Calculated properties

RbKAgP (P2₁/m) by hybrid DFT (HSE06) -> avg. NN distance at the Ag site (2 neighbors) 2.452 Å
Ag₈SbP₂ (C2/m) by DFT (r2SCAN) -> avg. NN distance at the Ag site (2 neighbors) 2.622 Å